[DFT-HSE06] monoclinic CuNCO (Cm): computed electronic band gap = 3.9 eV
[DFT-r2SCAN] tetragonal ScPt5Sb (P4/mmm), +3.6% uniaxial deformation along [100], cell otherwise fixed: computed electronic band gap = 0.0 eV
[HISS] Li2PdSe2 (Cmc21): computed electronic band gap = 1.4 eV
[DD-PBE0] monoclinic Mg4ZnCdS6 (C2): computed electronic band gap = 2.4 eV
[HSE12] monoclinic In8Al2P8BiSb (Pm): computed electronic band gap = 0.8 eV
[HSE06+D3] As2S3 (P-1), +1.5% uniaxial strain along [010]: computed electronic band gap = 2.9 eV [lab value: unstrained As2S3 (monoclinic, P21/c): band gap 2.5 eV]
[mBJ] tetragonal YNbO4 (I41/a), -1% biaxial strain in the (001) plane: computed electronic band gap = 4.6 eV [lab value: unstrained YNbO4 (C2/c): optical gap 4.4 eV (luminescence excitation spectrum)]
[r²SCAN+D3(BJ)] orthorhombic C2HCl5 (Pnma), pressurized to 2 GPa: computed electronic band gap = 4.7 eV
[DFT-HSE06] hexagonal LiAlO2 (lithium aluminate) (P63/mmc), pressurized to 8 GPa: computed electronic band gap = 6.0 eV
[DFT (LDA)] Hf2Ir2Co2InAl (P-4m2): computed electronic band gap = 0.0 eV
[evGW0@r²SCAN] cubic K3AlF6 (potassium hexafluoroaluminate) (Fm-3m), initial space group: Immm (remark: doubtful: differences from other cells or methods may come from unequal k-meshes, smearings or other settings): computed electronic band gap = 11.1 eV
[AM05] trigonal Pt2Ni3Pb4 (P3m1): computed electronic band gap = 0.0 eV
[MS2] tetragonal Ag2AlGaTe4 (I-4): computed electronic band gap = 1.0 eV
[HSE03] monoclinic Na2Se5 (C2/m): computed electronic band gap = 0.9 eV
[DFT-PBEsol] orthorhombic Cu2CoS3 (Pmmn), +1% uniaxial deformation along [001], cell otherwise fixed: computed electronic band gap = 0.0 eV
[rSCAN] Pb3ZnSSe3 (Cm), on the lattice of Pb3CdSSe3: computed electronic band gap = 0.9 eV
[PBEsol+D3(BJ)] monoclinic C12H12Te4 (C2/m), pressurized to 4.5 GPa: computed electronic band gap = 0.3 eV
[LDA (VWN)] Cd2Sn2STe3 (P4mm), on the lattice of Pb2Sn2STe3: computed electronic band gap = 0.0 eV
[GW (G₀W₀@r²SCAN)] tetragonal SrWO4 (strontium tungstate) (I41/amd), in the BaWO4 lattice: computed electronic band gap = 7.1 eV
[N12] trigonal CuMoF6 (P-3): computed electronic band gap = 0.0 eV
[optB86b-vdW] orthorhombic Cr3C2 (chrome carbide) (Cmcm), +2.4% uniaxial deformation along [010], cell otherwise fixed: computed electronic band gap = 0.0 eV [lab value: unstrained Cr3C2 (Pnma): band gap 0 eV (metallic, no gap)]
[DFT-HSE06] monoclinic Mg3Y2Lu2Co2 (P2/m): computed electronic band gap = 0.0 eV
[r²SCAN0] BaZrSe3 (I4/mcm): computed electronic band gap = 2.2 eV
[DFT (LDA)] orthorhombic C10H6N4O4 (Fmmm), pressurized to 0.5 GPa: computed electronic band gap = 1.7 eV